First-principles data

| Crystal | Space group | System | Functional | Remark | Result |
|---|---|---|---|---|---|
| C18H10Cl2 | P-1, #2 | at 4 GPa | r2SCAN+D3(BJ) | doubtful: two programs disagree under rVV10 | hole mass (harmonic mean over directions) 1.901 m_e |
| benzene | Pbca, #61 | +1.5% biaxial strain in the (010) plane | r2SCAN+D3(BJ) | - | hole mass (harmonic mean over directions) 2.370 m_e; energy relative to the unstrained cell 0.176 meV/atom; mean in-plane stress, positive in tension 0.194 GPa |
| C12H12S4 | P2_1/c, #14 | at 4 GPa | rVV10 | - | hole mass (harmonic mean over directions) 0.678 m_e |
| C10H9BrN2O | P-1, #2 | - | rVV10 | - | hole mass (harmonic mean over directions) 3.248 m_e; shear modulus (Hill average) 5.54 GPa; Young's modulus (Hill average) 14.74 GPa; Poisson's ratio (Hill average) 0.331 |
| CaBi2O6 | P-31m, #162 | - | PBEsol | doubtful | hole mass (harmonic mean over directions) 3.524 m_e |
| Cd2SSe | P3m1, #156 | - | PBEsol+SOC | - | hole mass (harmonic mean over directions) 0.195 m_e |
| YAl3B2N6 | P3m1 | at 10 GPa | PBEsol | - | hole mass (harmonic mean over directions) 0.743 m_e |
| HfWO5 | Pm, #6 | +2% biaxial strain in the (001) plane | PBEsol | - | hole mass (harmonic mean over directions) 2.329 m_e; energy relative to the unstrained cell 12.41 meV/atom; mean in-plane stress, positive in tension 7.935 GPa |
| CaTiPb2O6 | P4mm, #99 | +0.75% biaxial strain in the (001) plane | r2SCAN | - | hole mass (harmonic mean over directions) 0.780 m_e; energy relative to the unstrained cell 0.556 meV/atom; mean in-plane stress, positive in tension 0.713 GPa |
| CH3N3O2Se | P-1, #2 | +0.8% biaxial strain in the (010) plane | HISS | doubtful | hole mass (harmonic mean over directions) 3.722 m_e |
| Zr2Pd2InBi | I-42d, #122 | - | mBEEF | - | hole mass (harmonic mean over directions) 0.574 m_e |
| KCuBi2O2Se2 | P-4m2, #115 | on the lattice of AgCuBi2O2Se2 | LAK | doubtful | hole mass (harmonic mean over directions) 0.959 m_e |
| 4H-germanium carbide | - | - | LMBJ | - | hole mass (harmonic mean over directions) 0.489 m_e |
| Mg2TeCl2 | P-3m1, #164 | - | r2SCAN+rVV10 | - | hole mass (harmonic mean over directions) 0.380 m_e |
| K2CuC2O6 | Fdd2, #43 | - | r2SCAN+D3(BJ) | doubtful | hole mass (harmonic mean over directions) 5.864 m_e |
| davemaoite (monocalcium silicate) | Pm-3m, #221 | -2.25% biaxial strain in the (001) plane, other dimensions held | AM05 | - | hole mass (harmonic mean over directions) 0.856 m_e; energy relative to the unstrained cell 16.63 meV/atom; mean in-plane stress, positive in tension -13.52 GPa |
| BaAl2Ti2O8 | P-3 | - | r2SCAN | - | hole mass (harmonic mean over directions) 3.819 m_e; shear modulus (Hill average) 29.05 GPa; Young's modulus (Hill average) 77.51 GPa; elastic constant C11 133.6 GPa; elastic constant C12 64.84 GPa |
| C13H11Br2N2Sb | Cm, #8 | +2% biaxial strain in the (001) plane | PBEsol | doubtful | hole mass (harmonic mean over directions) 8.851 m_e |
| C18H10Cl2O2Te2 | P-1, #2 | - | r2SCAN+rVV10 | doubtful | hole mass (harmonic mean over directions) 3.324 m_e |
| Cs2K2CdAsP | R-3m, #166 | R-3m order with 100% unlike pairs | PBEsol | - | hole mass (harmonic mean over directions) 1.259 m_e; energy relative to the R3m order -0.067 meV/atom |
| XeC2O4F2 | C2/m, #12 | -1.5% biaxial strain in the (100) plane | HSE12 | doubtful | hole mass (harmonic mean over directions) 4.102 m_e |
| MgSnSi2O7 | C2, #5 | - | mBJ | doubtful | hole mass (harmonic mean over directions) 3.382 m_e |
| GST-124 | - | 2D slab | PBEsol | - | hole mass (harmonic mean over directions) 0.228 m_e |
| Ti2PtNiSi2 | R3m, #160 | - | SCAN+rVV10 | - | hole mass (harmonic mean over directions) 1.152 m_e |
| Ga4Al3Sb2As5 | Imm2, #44 | - | LDA | - | hole mass (harmonic mean over directions) 0.098 m_e |
| Na2HgGeS4 | I-42m, #121 | - | optPBE-vdW | - | hole mass (harmonic mean over directions) 1.608 m_e |
| In2Te2ClBr | Cm, #8 | - | MS-PBEl | - | hole mass (harmonic mean over directions) 0.997 m_e |
| orthorhombic WSnO4 | - | +2.4% shear strain between [010] and [001] | PBEsol | - | hole mass (harmonic mean over directions) 1.399 m_e; energy relative to the unstrained cell 1.489 meV/atom; shear stress 1.454 GPa |
| In2GaB2N5 | Cm, #8 | - | PBEsol | doubtful | hole mass (harmonic mean over directions) 1.126 m_e |
| NaFeO3 | R-3 | - | PBEsol | - | hole mass (harmonic mean over directions) 3.911 m_e; largest spin moment on one atom 2.113 μB |
| elemental nitrogen | P6_3/mmc, #194 | - | MN15-L | doubtful | hole mass (harmonic mean over directions) 3.380 m_e |
| cyclooctasulfur oxide | Pca2_1, #29 | - | rev-vdW-DF2 | - | hole mass (harmonic mean over directions) 1.713 m_e |